Calculated properties

| formula | symmetry | system | method | remark | result |
|---|---|---|---|---|---|
| Ni3Ag3Sn2 | R-3m | - | DFT (r2SCAN) | - | E_form 0.05 eV/atom |
| Ca4ZnAl | P4/mmm | (110) surface, 13.0 Å film | MACE-MPA-0 (machine-learned potential) | - | E_surf 0.56 J/m2 |
| ZrRh5Al4 | - | (101) film, about 9 Å thick (on the ordered crystal's own axes), with In for the outermost Al | optPBE-vdW | - | DOS within ~0.2 eV of EF 0.492 states/eV per atom |
| Cs2PoCl2Br4 | I4/mmm | (1 0 1) surface, film 18.8 angstroms in thickness | HISS+SOC | - | computed min. direct gap 2.951 eV |
| Hf2Ga2Al | Fdd2 | (100) surface, 11.6 Å film | mBEEF | - | DOS within ~0.2 eV of EF 0.578 states/eV per atom |
| YSeO3F | P2_1/m | (0 1 0) surface, film 7.0 angstroms in thickness | DFT (PBEsol) | - | E_surf 0.41 J/m2 |
| Pb2SSe | Pm | P atom occupying a S lattice site (P_S) (site 1 of 3), 1 out of 12 | DFT-LDA | doubtful: it includes the strain energy of another functional's geometry | substitutional energy 1.46 eV |
| TiAl7 | C2/m | Nb atom occupying a Ti lattice site (Nb_Ti), 1 out of 9 | MACE-MPA-0 (machine-learned potential) | - | substitutional energy 0.13 eV |
| MgPd2 | Pnma | (100) surface, 10.9 Å film | HISS | - | WF 4.34 eV |
| Pt2Se3Te | Pm | sheet, 1 layer | HSE06+D3(BJ) | - | computed min. direct gap 1.579 eV |
| Cu2Ti3CrS8 | R-3m | neutral Cr-on-Ti antisite, 28-atom cell, from the pure elements | hybrid DFT (HSE06) | not the ground state; doubtful: it includes the strain energy of another functional's geometry | formation energy 1.21 eV |
| V3Pd5 | Cmmm | neutral antisite Pd on the vanadium sublattice (Pd_V) (next to 8 Pd and 4 V), cell size N_atoms = 32 | DFT (r2SCAN) | doubtful: the cells may be in different spin or electronic states, so their differences needn't come from the stated change | average outward relaxation of the first-neighbor shell around the defect 0.036 Å; maximum atomic displacement in the host lattice 0.136 Å |
| Mg5ZnGe3O12 | P1 | - | rigid-ion Morse (force field) | - | volume per atom 13.5 Å³ per atom |
| La2Pd3AuP4 | P-4m2 | neutral antisite P on the Pd sublattice (P_Pd) (4-fold site), relative to the pure elements, supercell of 40 atoms | vdW-DF2 | doubtful: it includes the strain energy of another functional's geometry | formation energy 2.54 eV |
| Ga8Sn | I4/mmm | (1 1 0) surface, film 12.3 angstroms in thickness | PET-MAD-S 1.6 (machine-learned potential) | - | E_surf 0.49 J/m2 |
| FePd2O6 | - | Co substituting for Pd in a sheet, 1 in 8 | hybrid DFT (HSE06) | doubtful: it includes the strain energy of another functional's geometry | substitutional energy -2.37 eV |